First-principles data

CCSD(T)//ωB97X-D3(BJ) gives the gas-phase dissociation ZrCp(NH2)2 → Zr(NH2)2 + Cp (remark: not checked against measurements; a ground state's spin is unsure) a bond dissociation energy at 0 K of 4.70 eV.
RPBE//rev-vdW-DF2 gives adsorbed CH3 on tetragonal WSi2(112) (Si termination, 16.9 F/nm² preadsorbed) (slab area 1.24 × 10⁻¹⁴ cm² per cell) (remark: the same calculation in rev-vdW-DF2 missed its lab check on clean surfaces; the surface itself rearranges; the layer has a lower arrangement that the search missed; may include a further rebuilding of the surface) an adsorption energy (negative if bound) of -1.23 eV.
transition-state theory on rev-vdW-DF2//r2SCAN+rVV10 gives the etch step *OH + *OH → *O + H2O(g) (H2O forming from OH and a neighbouring OH; once the site has reacted with 2 HCl) on rutile-structured GeO2 (110) surface without adsorbates (simulation box with 1.07 nm² in-plane area) (remark: not checked against measurements; sensitive to the slab's thickness; the initial surface may have a lower form; the products lie above the transition state) a log10 of the rate constant of crossing the barrier in s⁻¹ (25 °C) of -19.6, a log10 of the rate constant of crossing the barrier in s⁻¹ (250 °C) of -5.3 and a log10 of the rate constant of crossing the barrier in s⁻¹ (600 °C) of 2.3.
ωB97M-V//ωB97X-D3(BJ) predicts that the gas-phase ligand exchange WH2(O)Cl2 + AlH3 → WH3(O)Cl + AlH2Cl (remark: not checked against measurements) has a reaction enthalpy at 298 K of -65.6 kJ/mol, a Gibbs energy of reaction at 100 °C and 1 bar of -71.6 kJ/mol, a Gibbs energy of reaction at 200 °C and 1 bar of -73.2 kJ/mol, a Gibbs energy of reaction at 300 °C and 1 bar of -74.8 kJ/mol and a Gibbs energy of reaction at 400 °C and 1 bar of -76.4 kJ/mol.
r2SCAN on r2SCAN+rVV10 geometries predicts that an O atom (in C5H7O2; bonded to C, and to Ir of the surface; O-C 1.25 Å, O-surface Ir 2.14 Å) of the adsorbed product of the step Cu(acac)2 → Cu(acac)* + acac* on Ir(111) (clean surface) (adsorbed at a surface density of 0.98 × 10¹⁴ per cm²) (remark: the product may have lower forms) has a Bader charge of O (ground state) of -1.12 e, a Bader charge of O (with the core hole, counting its charge) of -0.73 e and an adsorbate's gain of Bader electrons with the core hole (which overstates the charge transfer) of 0.75.
rev-vdW-DF2 predicts that Mo(NH2)(PF3)3* dissociation to Mo(NH2)(PF3)2* + PF3* on β-Mo2N(001) (Mo/N termination) (remark: further bonds break past the saddle) has a Mo-P distance in the transition state (breaking bond) of 2.62 Å, a magnitude of the transition state's imaginary frequency (rigid slab) of 49 cm-1, a net Bader charge on the adsorbate in the transition state of -1.33 e and a zero-point correction to the forward barrier of -0.04 eV.
ωB97M-V/SMD//B3LYP-D4 predicts that the intermediate in the aqueous cleavage of the Ge-H bond of GeH3-H by NH2O⁻ (3 further explicit waters, etchant at 1 mol/L, direct path with no adduct; at this point: with the bond broken and a new group on the center) has an intrinsic atomic orbital charge on the central Ge of 0.81 e, an intrinsic atomic orbital charge on the leaving H of -0.63 e and a Ge-O Wiberg bond order (new bond) of 0.68.
r²SCAN gives an O atom (bonded to 1 Ga and 2 Zn; 2.82 Å from the defect) at an O vacancy holding two H (charge 0; as two H on metals; the missing O was bonded to 2 Ga and 1 Zn; nearest metals Ga at 1.7 Å, Ga at 2.9 Å, Ga at 3.1 Å, Zn at 3.6 Å and Ga at 3.7 Å) in amorphous ternary oxide containing gallium and zinc in a mole ratio of 1 to 1 (remark: such values missed their lab check; a learned potential made the glass; includes a lasting rearrangement of the glass) a quadrupole coupling C_Q of ¹⁷O of 5.26 MHz and a field-gradient asymmetry η of 0.36.